DFT results

trigonal GaYScN₃ [P3m1] | PET-OMAD-S (machine-learned potential) | formation enthalpy: -1.31 eV/atom
R-diniobium pentoxide [C2/m] | DFT-PBEsol (remark: doubtful) | formation enthalpy: -2.74 eV/atom [expt.: Nb2O5 (phase not stated): formation enthalpy = -1900.8 kJ/mol (298 K)]
Hf2As2S [P-3m1] | DFT-PBEsol | formation enthalpy: -0.78 eV/atom
ScTaAl2As2 [F222] | PBE+SOC (remark: doubtful: it includes the strain energy of another functional's geometry) | formation enthalpy: -0.40 eV/atom
orthorhombic NiCoW₂ [Pmmm] | SevenNet-l3i5 (machine-learned potential) | formation enthalpy: 0.04 eV/atom
monoclinic Cr₂Bi₂BaO₇ [C2] | PBE+U | formation enthalpy: -1.99 eV/atom
trigonal GeSiCSn [P3m1] | DFT-PBE (remark: doubtful: it includes the strain energy of another functional's geometry) | formation enthalpy: 0.46 eV/atom
rhombohedral magnesium silicon nitride [R3m] | PBE+D3 | formation enthalpy: -0.88 eV/atom
BaSrTiSnO6 [F-43m] | DFT-PBE (remark: doubtful: it includes the strain energy of another functional's geometry) | formation enthalpy: -2.64 eV/atom
tetragonal TiNaO₃ [P4mm] | DFT-PBEsol | formation enthalpy: -2.23 eV/atom
trigonal FeCr₅Se₃Te₃ [P3m1] | DFT-PBE (remark: doubtful: it includes the strain energy of another functional's geometry) | formation enthalpy: -0.07 eV/atom
tetragonal Hg₂Ge [I4₁/amd] | rev-vdW-DF2 (remark: doubtful: it includes the strain energy of another functional's geometry) | formation enthalpy: 0.41 eV/atom
tetragonal Pb₂RbI₅ [I4/mcm] | PET-MAD-S 1.6 (machine-learned potential) | formation enthalpy: -1.15 eV/atom
orthorhombic ordered In₀.₇₅Al₀.₂₅P [Amm2] | DFT-PBE | formation enthalpy: -0.31 eV/atom
BiSbTe3, sheet | PBE+D3 | formation enthalpy: -0.11 eV/atom
MgZn4CdO6 [P3m1] | RPBE (remark: doubtful: it includes the strain energy of another functional's geometry) | formation enthalpy: -1.51 eV/atom
trigonal MgGeZn₂O₄ [P3m1] | DFT-PBE | formation enthalpy: -1.54 eV/atom
trigonal Zn₃Pb₃SSe₅ [P3m1] | PET-OMAD-S (machine-learned potential) | formation enthalpy: -0.47 eV/atom
tetragonal MoOS [P4/nmm] | PBE+D3(BJ) | formation enthalpy: -0.89 eV/atom
orthorhombic AlB₃N₃Sb [Pmm2] | MACE-MPA-0 (machine-learned potential) (remark: doubtful: it includes the strain energy of another functional's geometry) | formation enthalpy: -0.12 eV/atom
monoclinic Pb₂Si₃ [Cm] | PET-MAD-S 1.6 (machine-learned potential) | formation enthalpy: 0.35 eV/atom
tetragonal Pt₂CoRh [P4/mmm] | DFT-PBE | formation enthalpy: -0.04 eV/atom
antiperovskite Mn3GaC [Pm-3m] | SevenNet-l3i5 (machine-learned potential) | formation enthalpy: -0.17 eV/atom
tetragonal SnHfSr₃O₇ [I4mm] | DFT-PBEsol | formation enthalpy: -2.90 eV/atom
BaLaCo2O6 [P4/mmm], spins ferromagnetic | DFT-PBE (remark: doubtful: it includes the strain energy of another functional's geometry) | formation enthalpy: -2.04 eV/atom
cubic tetranickel nitride [P4̄3m] | DFT-PBE | formation enthalpy: 0.20 eV/atom
monoclinic Ni₂AuCoGe₄ [Pm] | DFT-PBE (remark: doubtful: it includes the strain energy of another functional's geometry) | formation enthalpy: -0.14 eV/atom
trigonal Ti₃O [P312] | MACE-MPA-0 (machine-learned potential) | formation enthalpy: -1.46 eV/atom
cubic OsMnVZr [F4̄3m] | PBE+rVV10L | formation enthalpy: -0.24 eV/atom
InGaAl2N4 [P1] | DFT-PBEsol | formation enthalpy: -0.83 eV/atom
Ru4GeSi3 [R3] | revPBE (remark: doubtful: it includes the strain energy of another functional's geometry) | formation enthalpy: -0.51 eV/atom
tetragonal indium monoantimonide [P4/mmm] | DFT-PBEsol | formation enthalpy: 0.07 eV/atom [expt.: InSb (cubic, F-43m): formation enthalpy = -30.5 kJ/mol (298 K)]